crystal & symmetry & theory & remark & energy of mixing from GeSi2N4 and ZrSi2N4 in the Pm structure [meV/atom] \\
\hline
ZrGeSi$_4$N$_8$ & Pm, monoclinic & PBE0 & doubtful: it includes the strain energy of another functional's geometry & 28.16 \\